a wurtzite-phase Al₀.₈₆Sc₀.₁₄N (0001) layer between two grounded Ru (0001) contacts (8 cation planes thick, ordered alloy with zigzag chains of the rarer cation, hcp Ru strained to fit the film, abrupt single-domain model, at the interface that the polarization points toward) was studied in r2SCAN+rVV10 (remark: not checked against measurements), where its height of the first electrode layer above the film's outermost cations equals 2.43 angstrom, its out-of-plane buckling of the electrode's atomic layer adjacent to the film equals 0.28 angstrom, its Bader charge per unit area of the electrode half nearer the interface equals -4.99 e/nm², its average net Bader charge of the outermost N in the film equals -2.30 e and its largest outward offset of the film's N from its terminal cation layer equals -0.31 angstrom.

a ferroelectric Pca2_1 Hf₀.₅Zr₀.₅O₂(001) film sandwiched between W(110) electrodes under short-circuit conditions (8 cation planes thick, ordered alloy, bcc W strained to fit the film, abrupt single-domain model, polarization counted from cubic fluorite, with 1/2 O added and 1/2 H added for each outermost cation at its top interface, polarized toward the top interface, at the interface that the polarization points away from) was studied in r2SCAN+rVV10 (remark: not checked against measurements), where its height of the first electrode layer above the film's outermost cations equals 2.79 angstrom, its out-of-plane buckling of the electrode's atomic layer adjacent to the film equals 0.25 angstrom, its Bader charge per unit area of the electrode half nearer the interface equals 3.23 e/nm², its average net Bader charge of the outermost O in the film equals -1.26 e and its largest outward offset of the film's O from its terminal cation layer equals 1.48 angstrom.

a shorted capacitor of wurtzite Al0.75Sc0.25N (0001) between Co(0001) electrodes (8 cation planes thick, ordered alloy with zigzag chains of the rarer cation, hcp Co strained to fit the film, abrupt single-domain model, at the interface that the polarization points away from) was studied in r2SCAN+rVV10 (remark: not checked against measurements; an electrode reconstructed), where its height of the first electrode layer above the film's outermost cations equals 2.43 angstrom, its out-of-plane buckling of the electrode's atomic layer adjacent to the film equals 0.32 angstrom, its Bader charge per unit area of the electrode half nearer the interface equals 2.99 e/nm², its mean magnetic moment in the electrode's first plane equals 1.84 μB, its average net Bader charge of the outermost N in the film equals -2.01 e and its largest outward offset of the film's N from its terminal cation layer equals 0.74 angstrom.

Within r2SCAN+rVV10, a shorted capacitor of polar (Pca21) Hf0.5Zr0.5O2 (001) between Mo(110) electrodes (8 cation planes thick, ordered alloy, bcc Mo strained to fit the film, abrupt single-domain model, polarization counted from cubic fluorite, with Ti in place of all the outermost cations at its top interface, polarized toward the top interface, at the interface that the polarization points toward) (remark: not checked against measurements; the film reconstructed here) is found to have a height of the first electrode layer above the film's outermost cations of 2.42 angstrom, an out-of-plane buckling of the electrode's atomic layer adjacent to the film of 0.36 angstrom, a Bader charge per unit area of the electrode half nearer the interface of 1.25 e/nm², an average net Bader charge of the outermost O in the film of -1.19 e and a largest outward offset of the film's O from its terminal cation layer of 1.18 angstrom.

a short-circuited thin-film capacitor of (001)-oriented P4mm PbTiO₃ contacted by the RuO₂ planes of two SrRuO₃(001) electrodes (17 cation planes thick, ending in PbO, cubic perovskite SrRuO3 strained to fit the film, abrupt single-domain model, with Sr in place of all the outermost cations at its top interface, polarized toward the top interface, at the interface that the polarization points toward) was studied in r2SCAN+rVV10 (remark: not checked against measurements), where its height of the first electrode layer above the film's outermost cations equals 1.78 angstrom, its out-of-plane buckling of the electrode's atomic layer adjacent to the film equals 0.09 angstrom, its Bader charge per unit area of the electrode half nearer the interface equals -2.77 e/nm², its average net Bader charge of the outermost O in the film equals -1.20 e and its largest outward offset of the film's O from its terminal cation layer equals -0.23 angstrom.

a ferroelectric Pca2_1 Hf₀.₅Zr₀.₅O₂(111) film sandwiched between Ru(0001) electrodes under short-circuit conditions (6 cation planes thick, ordered alloy, hcp Ru strained to fit the film, abrupt single-domain model, polarization counted from cubic fluorite, with Si in place of all the outermost cations at its top interface, polarized away from the top interface, at the interface that the polarization points away from) was studied in r2SCAN+rVV10 (remark: not checked against measurements; the film became distorted at an interface; the film reconstructed here), where its height of the first electrode layer above the film's outermost cations equals 2.75 angstrom, its out-of-plane buckling of the electrode's atomic layer adjacent to the film equals 0.13 angstrom, its Bader charge per unit area of the electrode half nearer the interface equals 2.44 e/nm², its average net Bader charge of the outermost O in the film equals -1.47 e and its largest outward offset of the film's O from its terminal cation layer equals 0.81 angstrom.

a shorted capacitor of tetragonal (P4mm) PbTiO3 (001) between Pt(001) electrodes (17 cation planes thick, ending in TiO2, fcc Pt strained to fit the film, abrupt single-domain model, with Hf in place of all the outermost cations at its top interface, polarized toward the top interface, at the interface that the polarization points toward) was studied in r2SCAN+rVV10 (remark: not checked against measurements), where its height of the first electrode layer above the film's outermost cations equals 2.33 angstrom, its out-of-plane buckling of the electrode's atomic layer adjacent to the film equals 0.00 angstrom, its Bader charge per unit area of the electrode half nearer the interface equals -3.78 e/nm², its average net Bader charge of the outermost O in the film equals -1.28 e and its largest outward offset of the film's O from its terminal cation layer equals -0.66 angstrom.

Within r2SCAN+rVV10, a shorted BaTiO₃-based FeCAP (P4mm phase, (001) orientation) with Pt(001) electrodes (17 cation planes thick, ending in TiO2, at -2% biaxial strain, fcc Pt strained to fit the film, abrupt single-domain model, at the interface that the polarization points toward) (remark: not checked against measurements) is found to have a height of the first electrode layer above the film's outermost cations of 2.00 angstrom, an out-of-plane buckling of the electrode's atomic layer adjacent to the film of 0.00 angstrom, a Bader charge per unit area of the electrode half nearer the interface of -0.72 e/nm², an average net Bader charge of the outermost O in the film of -1.16 e and a largest outward offset of the film's O from its terminal cation layer of -0.20 angstrom.

(0001)-oriented wurtzite Al₀.₆₇Sc₀.₃₃N between short-circuited aluminum-terminated CoAl(001) electrodes (8 cation planes thick, ordered alloy with zigzag chains of the rarer cation, CsCl-type CoAl strained to fit the film, abrupt single-domain model, at the interface that the polarization points away from) was studied in r2SCAN+rVV10 (remark: not checked against measurements), where its height of the first electrode layer above the film's outermost cations equals 2.49 angstrom, its out-of-plane buckling of the electrode's atomic layer adjacent to the film equals 0.49 angstrom, its Bader charge per unit area of the electrode half nearer the interface equals 6.39 e/nm², its average net Bader charge of the outermost N in the film equals -2.28 e and its largest outward offset of the film's N from its terminal cation layer equals 0.66 angstrom.

a (001)-oriented ferroelectric BaTiO₃ film (P4mm) sandwiched between short-circuited VN(001) electrodes (17 cation planes thick, ending in TiO2, rock-salt VN strained to fit the film, abrupt single-domain model, at the interface that the polarization points away from) was studied in r2SCAN+rVV10 (remark: not checked against measurements), where its height of the first electrode layer above the film's outermost cations equals 2.19 angstrom, its out-of-plane buckling of the electrode's atomic layer adjacent to the film equals 0.19 angstrom, its Bader charge per unit area of the electrode half nearer the interface equals 1.49 e/nm², its average net Bader charge of the outermost O in the film equals -1.25 e and its largest outward offset of the film's O from its terminal cation layer equals 0.17 angstrom.

a shorted capacitor of wurtzite Al0.67Sc0.33N (0001) on Pt(111) and under Al(111) (8 cation planes thick, ordered alloy with zigzag chains of the rarer cation, fcc Pt and fcc Al strained to fit the film, abrupt single-domain model, polarized away from the top interface, at the interface that the polarization points away from) was studied in r2SCAN+rVV10 (remark: not checked against measurements; an electrode reconstructed), where its height of the first electrode layer above the film's outermost cations equals 2.60 angstrom, its out-of-plane buckling of the electrode's atomic layer adjacent to the film equals 0.84 angstrom, its Bader charge per unit area of the electrode half nearer the interface equals 6.00 e/nm², its average net Bader charge of the outermost N in the film equals -2.28 e and its largest outward offset of the film's N from its terminal cation layer equals 0.59 angstrom.

a shorted PbZr₀.₅Ti₀.₅O₃-based FeCAP (P4mm phase, (001) orientation) with Cu(001) electrodes (17 cation planes thick, ending in PbO, ordered alloy, fcc Cu strained to fit the film, single domain, at the interface that the polarization points away from) was studied in r2SCAN+rVV10 (remark: not checked against measurements; an interface reacted), where its height of the first electrode layer above the film's outermost cations equals 2.51 angstrom, its out-of-plane buckling of the electrode's atomic layer adjacent to the film equals 0.28 angstrom, its Bader charge per unit area of the electrode half nearer the interface equals 2.94 e/nm², its average net Bader charge of the outermost O in the film equals -1.20 e and its largest outward offset of the film's O from its terminal cation layer equals 1.45 angstrom.

Within r2SCAN+rVV10, a shorted capacitor of wurtzite Al0.67Sc0.33N (0001) between Pt(111) electrodes (8 cation planes thick, ordered alloy with zigzag chains of the rarer cation, fcc Pt strained to fit the film, abrupt single-domain model, with Si in place of all the outermost cations at its top interface, polarized away from the top interface, at the interface that the polarization points toward) (remark: not checked against measurements) is found to have a height of the first electrode layer above the film's outermost cations of 2.41 angstrom, an out-of-plane buckling of the electrode's atomic layer adjacent to the film of 0.09 angstrom, a Bader charge per unit area of the electrode half nearer the interface of -5.27 e/nm², an average net Bader charge of the outermost N in the film of -2.18 e and a largest outward offset of the film's N from its terminal cation layer of -0.45 angstrom.

a wurtzite AlN(0001) capacitor with short-circuited V(110) electrodes (8 cation planes thick, bcc V strained to fit the film, abrupt single-domain model, at the interface that the polarization points toward) was studied in r2SCAN+rVV10 (remark: not checked against measurements), where its height of the first electrode layer above the film's outermost cations equals 2.56 angstrom, its out-of-plane buckling of the electrode's atomic layer adjacent to the film equals 0.34 angstrom, its Bader charge per unit area of the electrode half nearer the interface equals -0.82 e/nm², its average net Bader charge of the outermost N in the film equals -2.41 e and its largest outward offset of the film's N from its terminal cation layer equals -0.63 angstrom.

a shorted capacitor of tetragonal (P4mm) BaTiO3 (001) between V(001) electrodes (17 cation planes thick, ending in BaO, bcc V strained to fit the film, abrupt single-domain model, polarity named as it started, at the interface that the polarization points toward) was studied in r2SCAN+rVV10 (remark: not checked against measurements; the electrode is strained by up to 5.9%; the film lost most of its polarization as it relaxed), where its height of the first electrode layer above the film's outermost cations equals 2.61 angstrom, its out-of-plane buckling of the electrode's atomic layer adjacent to the film equals 0.55 angstrom, its Bader charge per unit area of the electrode half nearer the interface equals 2.21 e/nm², its average net Bader charge of the outermost O in the film equals -1.30 e and its largest outward offset of the film's O from its terminal cation layer equals 0.52 angstrom.

Within r2SCAN+rVV10, a WSi₂/ZrO₂/WSi₂ capacitor (polar Pca2_1 (001) film, (110) electrodes, short-circuited) (8 cation planes thick, tetragonal WSi2 strained to fit the film, abrupt single-domain model, polarization counted from cubic fluorite, at the interface that the polarization points away from) (remark: not checked against measurements; the electrode is strained by up to 7.2%) is found to have a height of the first electrode layer above the film's outermost cations of 3.26 angstrom, an out-of-plane buckling of the electrode's atomic layer adjacent to the film of 1.22 angstrom, a Bader charge per unit area of the electrode half nearer the interface of 3.90 e/nm², an average net Bader charge of the outermost O in the film of -1.43 e and a largest outward offset of the film's O from its terminal cation layer of 1.48 angstrom.